{"formula": "α-LaB3O6(10-1) surface", "case": "terminated by 2 O over B, from the bulk band edges", "xc": "r²SCAN", "ionization potential (IP) [eV]": 6.9}